formula  case  method  formation energy with Fermi level in mid gap [eV]
chalcopyrite In₀.₅Ga₀.₅P  missing P atom (VP), optimal growth conditions for forming the defect  r²SCAN with HSE06 band edges  2.12